Computed values

Calculations on Ti on C's site in C [Fd-3m] (charge -1, 1 unpaired electron, no free-carrier scattering) with r²SCAN + T-matrix and Boltzmann transport (remark: this method missed its lab check on dopants that give free carriers; leaves out scattering by the defect's spin or reorientation; rough, as its electronic state depends on the k-points) yield a threshold defect concentration (lowering the lattice thermal conductivity at 300 K by 10%) of 1.1e+18 cm⁻³ and a threshold defect concentration (lowering the lattice thermal conductivity at 300 K by 50%) of 1.6e+19 cm⁻³.
With RPBE on rescaled r²SCAN geometries, we obtain for a S interstitial in tetragonal Ru2Al3 [No. 139] (in 1 bar H2S + 1 bar H2, provided no compound precipitates) (remark: not checked against measurements) a log10 of the solubility in S atoms per host atom (100 °C) of -37.1, a log10 of the solubility in S atoms per host atom (400 °C) of -22.1 and a log10 of the solubility in S atoms per host atom (800 °C) of -15.0.
Calculations on the reaction Cu(dmap)2* → Cu(dmap)* + dmap* on Al-terminated θ-CuAl2(001) precovered with 16.4 H per nm² (1.83 nm² cell, dmap: 1-dimethylamino-2-propoxide) with r²SCAN+rVV10//rev-vdW-DF2 (remark: the same calculation in rev-vdW-DF2 missed its lab check on clean surfaces' barriers; the surface itself rearranges; a bond is so stretched that an adsorbate may be little more than its pieces; the layer rearranges into a higher form than its reference, and a lower one may exist; an adsorbed state may be short-lived; it may split as it lands; may include a further rebuilding of the surface) yield an activation barrier from the adsorbed reactant of 0.55 eV.
With rev-vdW-DF2, we obtain for the reaction Co(tmeda)Cl2* → Co(CH3N(CH2)CH2CH2N(CH3)CH3)Cl2* + H* on Si-terminated CoSi2(111) precovered with 6.1 I per nm² (1.49 nm² cell, tmeda: tetramethylethylenediamine) (remark: this method missed its lab check on clean surfaces' barriers; the layer rearranges into a higher form than its reference, and a lower one may exist; the search may have missed a lower arrangement of the layer; the barrier may be too low, as DFT didn't follow the whole path) an energy of the transition state relative to the gas-phase reactant of 0.54 eV.
With rev-vdW-DF2//r²SCAN+rVV10, we obtain for the etch step (*N)2(*NH)Si(OH) + H2O(g) → (*N)(*NH)Si(OH)2 + *NH (H2O breaking the Si-N back bond (to *N), with a neighbouring group of the surface as the proton's relay) on β-Si3N4(0001) with 6.0 OH and 6.0 NH per nm² (1.50 nm² cell) (remark: r2SCAN+rVV10 missed its lab check on barriers; the saddle may be that of another motion; the surface is metastable, as it has a lower form) an activation barrier (from the adsorbed state) of 1.90 eV, a transition-state energy (relative to the separated reactants) of 1.32 eV and a reverse barrier of 0.50 eV.
With rev-vdW-DF2, we obtain for SiH3SiH2/NbSi2(10-12) (Si termination, N(CH3)2 precoverage 3.9 nm⁻²) (supercell area of 1.53 nm²) (remark: the surface itself rearranges; the layer rearranges into a higher form than its reference, and a lower one may exist; an adsorbed state may be short-lived) a net Bader charge on the adsorbate of -0.66 e, a work function change on adsorption of 0.11 eV and a highest harmonic wavenumber of the adsorbate of 2067 cm-1.
Calculations on the third transition state in the aqueous cleavage of the Al-N bond of AlCl2(H2O)-NHAl(OH)2(H2O) (a cluster model of AlN) by HF2⁻ (3 further explicit waters, etchant at 1 mol/L, a path on which the metal first binds the new group; at this point: Al-N breaks) with B3LYP-D4/C-PCM yield a Al-N distance (bond to the leaving group) of 3.235 Å and a magnitude of the imaginary frequency of 80 cm-1.
Calculations on the aqueous cleavage of the Si-H bond of SiH2(OH)-H by F⁻ (3 further explicit waters, etchant at 1 mol/L, associative path) with DLPNO-CCSD(T)/CBS//B3LYP-D4 plus ωB97M-V/SMD solvation (remark: this method missed its lab check) yield a Gibbs energy barrier at 25 °C (largest rise from the reactants or any minimum reached first) of 94.4 kJ/mol and a log10 of the Eyring rate per bond in s⁻¹ (25 °C, 1 mol/L of etchant) of -3.7.
Calculations on [TeO(H3SiO4)2(OH)3]⁻(aq) (octahedral, singlet, ligand bound by 2 O, protonated at O ×6; ligand, in any protonation state: silicate) with ωB97M-V/SMD//B3LYP-D4 with no outer waters yield a HOMO energy of -10.619 eV, a LUMO energy (may be a diffuse state) of -0.209 eV, a continuum solvation energy of -326.8 kJ/mol and a dipole moment (about the center of mass) of 5.83 D.
With r²SCAN on r²SCAN+rVV10 geometries, we obtain for an O atom (in C2CoNO3; bonded to C; one of 2 alike) of the adsorbed product of the step Co(CO)3(NO) → Co(CO)2(NO)* + CO on α-cristobalite SiO2(101) slab with single (Q3) silanols at a coverage of 4.9 nm⁻² (0.61 nm⁻² coverage) (remark: the product may have lower forms) a Bader charge of O (ground state) of -1.14 e, a Bader charge of O (with the core hole, counting its charge) of -0.66 e and an adsorbate's gain of Bader electrons with the core hole (which overstates the charge transfer) of 0.10.
With PBEsol, we obtain for a C interstitial in beta-gallia [No. 12] (charge state +4) a distance from C to O (the nearest O) of 1.26 Å and a distance from C to O (the 2nd to 3rd nearest O) of 1.32 Å.
Calculations on Cu incorporated on the Si sublattice in 3C-silicon carbide [No. 216] (3C polytype, charge +1, spin 1, about C3v symmetry, nucleus: Cu with 4 C at 2.00 to 2.03 Å, part of the defect and with the most spin) with DD-PBE0 on HSE06 geometries (remark: transition-metal guests' couplings missed their lab check; the orbital term is left out, and may be large) yield an axial ⁶³Cu hyperfine coupling b (A∥ = a + 2b) of -53.0 MHz.
With r2SCAN, we obtain for the C-P pair (C_{P}–P_{In}) in zinc-blende indium(III) phosphide (charge state -1) (remark: such values missed their lab check, which had only other elements; one k-point can split like atoms by about 0.3 eV) an initial-state P 2p binding-energy shift from the perfect crystal (one atom 5.4 Å from the defect's centre) of -0.24 eV.
Calculations on the reaction NiCl2* → NiCl* + Cl* on Ni-terminated δ-Ni2Si(100) (axes b < a < c) precovered with 5.7 I per nm² (1.05 nm² cell) with RPBE//rev-vdW-DF2 (remark: the barrier may be too low, as DFT didn't follow the whole path) yield a reverse activation barrier from the separately adsorbed products of 0.88 eV, an energy of the transition state relative to the gas-phase reactant of -0.86 eV and an energy of the transition state less that on the clean surface, both relative to the gas of 1.66 eV.
Calculations on one oxygen atom on suspended monolayer 1H-WSe2 with a single top-side selenium vacancy with transition-state theory on rev-vdW-DF2 on r²SCAN+rVV10 geometries (remark: not checked against measurements; a lower site may be missing; the highest hop lies on one face, not in the crossing; rough, by a factor of ten or more; no tunnelling) yield a log10 of the rate of crossing the barrier through the sheet in s⁻¹ (from where it lands from above, 25 °C) of -90.8 and a log10 of the rate of crossing the barrier through the sheet in s⁻¹ (from where it lands from above, 400 °C) of -32.6.
With rev-vdW-DF2//r²SCAN+rVV10, we obtain for the etch step *Al + *NH + HCl(g) + H2O(g) → *Al-Cl + *NH-H + H2O(g) (HCl splitting its H-Cl bond over Al and NH, with H2O as the proton's relay) on AlN(10-10), with one OH on each top Al and one H on each top N (0.93 nm² cell) (remark: not checked against measurements; a higher saddle may lie on the way; a lower path may exist; the saddle covers only a later part of the step; the surface is metastable, as it has a lower form) an activation barrier (from the adsorbed state) of 2.25 eV and a transition-state energy (relative to the separated reactants) of 1.30 eV.
With PBEsol, we obtain for randomly distributed Ge_Al substitutional defects in cubic nickel monoaluminide (NiAl) [No. 221] (Al-site fraction 50%, overall site fraction 25.0/100) a shortest distance from Al to the nearest Al of 2.76 Å, a shortest distance from Al to the nearest Ge of 2.72 Å, a shortest distance from Al to the nearest Ni of 2.41 Å, a shortest distance from Ge to the nearest Ge of 2.79 Å, a shortest distance from Ge to the nearest Ni of 2.40 Å and a shortest distance from Ni to the nearest Ni of 2.65 Å.
Calculations on polar orthorhombic (Pca21) ZrO2 with Zn on 3.12% of the cation sites and compensating vacancies on 1.56% of the O sites ((111) film at -2% biaxial strain, one quasi-random Zr31ZnO63 cell, uniform polarization reversal through the tetragonal structure) with LDA (remark: not checked against measurements) yield a switching barrier of 23.8 meV per formula unit, an energy of the reversed state relative to the start, with the dopants left in place of 8.8 meV per formula unit and a spontaneous polarization (half the charge switched along c) of 54.2 μC/cm².
Calculations on the Ca-vacancy pair (Ca_{Y}–V_{O}) in C-type yttrium(III) oxide (charge 0, spin 1/2, on the Y site with 6 O at a mean 2.28 Å, about C1 symmetry, nucleus: Ca with 5 O at 2.27 to 2.36 Å, part of the defect, 4.22 Å from the atom with the most spin) with DD-PBE0 on HSE06 geometries yield a quadrupole coupling eQVzz/h of ⁴³Ca of -4.70 MHz and a net spin on the atom (in its Voronoi cell) of 0.140 electrons.
With r2SCAN, we obtain for a free-standing 0.73 nm thick (100) film of PtAl [P213] (6 atomic layers, both faces Al/Pt-terminated and cut 0.92 Å above the next Al/Pt layer, with 4.2 Cl atoms/nm² adsorbed in an ordered layer on the top face) (remark: this method missed its lab check on elements' work functions) a work function (mean of the top and bottom faces) of 5.15 eV.
Calculations on Mn on Zr's site in monoclinic ZrO2 [P21/c] (charge -2, spin 5/2, about C1 symmetry, nucleus: Mn with 7 O at 2.09 to 2.45 Å, part of the defect and with the most spin) with DD-PBE0 on HSE06 geometries (remark: not checked against measurements) yield a quadrupole coupling eQVzz/h of ⁵⁵Mn of 17.3 MHz.
With PBEsol, we obtain for O-vacancy-assisted migration of O-site S in cubic magnesia (MgO) [No. 225] (path: the lowest for long-range travel, charge +2) (remark: not checked against measurements) a migration barrier of 2.32 eV, a migration volume (positive if pressure raises the barrier) of 6.5 Å³, a slope of the migration barrier with tensile biaxial strain in the (001) plane (minimum over orientations) of -100 meV/%, a slope of the migration barrier with tensile biaxial strain in the (001) plane (maximum over orientations) of -81 meV/%, a slope of the migration barrier with tensile strain under uniaxial stress along [110] (minimum over orientations) of -139 meV/% and a slope of the migration barrier with tensile strain under uniaxial stress along [110] (maximum over orientations) of 45 meV/%.
Calculations on the reaction Al-O + H2 → Al-H + H-O of one molecule with one Al-O bond in Zr2Al2O7 with an amorphous structure (one reaction site chosen for a low transition state: 1.86 Å bond, attacked Al 5-fold coordinated by O, leaving O linked to 2 Al and 2 Zr, making angles of 90°, 132° and 140° with the bond) with r²SCAN+rVV10 (remark: not checked against measurements; a learned potential made the glass; the search is unsure in glasses with a metal) yield an energy of the molecule beside the bond before it reacts (relative to the free gas and the empty glass) of 0.94 eV.
Calculations on Y incorporated on the Ga sublattice in α-gallium(III) nitride (neutral charge state) with PBEsol (partly with r²SCAN force constants) + T-matrix (remark: not checked against measurements; from a small supercell, whose images affect the defect strongly) yield a lowest resonant phonon-scattering frequency (sharp or broad, from the scattering phase shifts) of 3.1 THz.